At the RPBE//r²SCAN+rVV10 level, the reaction Hf* + 4 F* + 2 Sn(acac)2(g) → Hf vacancy + HfF2(acac)2(g) + 2 SnF(acac)(g) at a top Hf atom (originally bonded to 6 F) on (100)-oriented HfF4 surface (1.52 nm² surface cell) (remark: r2SCAN+rVV10 missed its lab check on which materials etch) shows an overall energy of reaction per atom etched of -0.15 eV.
According to r²SCAN on HSE06 geometries, B on Si's site next to N on O's site in alpha-quartz SiO2 (P3221) (charge 0, spin 1, about C1 symmetry, nucleus: O with 1 B at 1.42 Å and 1 Si at 1.59 Å, 2.45 Å from the atom with the most spin) (remark: the ground state is unsure; HSE06, which gave the structure, may spread the hole too far) has an e²qQ/h for ¹⁷O of -6.05 MHz and an integrated spin magnetization in the atom's Voronoi volume of 0.042 electrons.
At the harmonic transition-state theory on RPBE//rev-vdW-DF2 level, the reaction ScI* → Sc* + I* on Al/Sc-terminated Al3Sc(111) precovered with 13.8 Al per nm² (surface cell area 1.16 nm²) (remark: the saddle has no imaginary mode on a rigid slab) shows a 200 °C forward rate constant, log10(k/s⁻¹) of -0.6, a 300 °C forward rate constant, log10(k/s⁻¹) of 1.7, a 400 °C forward rate constant, log10(k/s⁻¹) of 3.3 and a base-10 logarithm of the per-site reverse rate constant in s⁻¹ at 300 °C and unit coverages of 12.4.
According to ωB97M-V/SMD//B3LYP-D4 with no outer waters, the aqueous species Ge(C2O4)(OH)4²⁻ (octahedral, singlet, ligand bound by 2 carboxyl O; ligand, in any protonation state: oxalate) has a Ge-O(carboxyl) bond order (Wiberg) of 0.37 and a Ge–hydroxido Wiberg BO of 0.61.
According to r²SCAN on HSE06 geometries, the complex formed by H in an interstitial position and the N vacancy in Si2N2O (Cmc2_1) (charge +1, spin 1/2, about C1 symmetry, nucleus: N with 3 Si at 1.70 to 1.73 Å, 3.17 Å from the atom with the most spin) (remark: this charge is never the stable one) has a ¹⁴N nuclear quadrupole coupling constant of -2.12 MHz and an integrated spin magnetization in the atom's Voronoi volume of 0.054 electrons.
According to BEEF-vdW on rescaled rev-vdW-DF2 geometries, outward diffusion of B at the ferromagnetic Co(0001) surface (2.1 B atoms/nm², from the most stable subsurface site within 2.15 Å of the surface to the most stable surface site) (remark: not checked against measurements) has an overall energy barrier without zero-point correction of 1.54 eV.
At the ωB97M-V//ωB97X-D3(BJ) level, the gas-phase dissociative electron attachment e⁻ + BH2(vinyl) → BH2⁻ + C2H3 (remark: not checked against measurements; a ground state's spin is unsure) shows a 0 K thermochemical threshold energy of 4.80 eV.
At the PBEsol on HSE06 geometries level, the complex formed by Fe in an interstitial position and a substitutional B atom in Si (charge 0, spin 3/2, about C3v symmetry, nucleus: Si with 4 Si at 2.36 to 2.39 Å and 1 Fe at 2.81 Å, 2.81 Å from the atom with the most spin, mean of 3 alike) (remark: the isotropic part lacks core polarization) shows an isotropic HFCC of ²⁹Si of -7.42 MHz and an A_dip(²⁹Si) (A∥ = A_iso + 2A_dip) of 0.85 MHz.